Calculated properties

compound	symmetry	functional	result
N3S3Sc4Ti2	No. 15	DFT-r2SCAN	Sc 3d contribution to N(E_F) in states per eV per Sc atom 0.31; Ti 3d contribution to N(E_F) in states per eV per Ti atom 0.89; N 2p contribution to N(E_F) in states per eV per N atom 0.045; S 3p contribution to N(E_F) in states per eV per S atom 0.038
Ca2ScPd5Zn2	P4/mbm	DFT-r2SCAN	mean Ca Bader volume 13.1 Å³; mean Sc Bader volume 11.2 Å³; mean Pd Bader volume 23.2 Å³; mean Zn Bader volume 13.2 Å³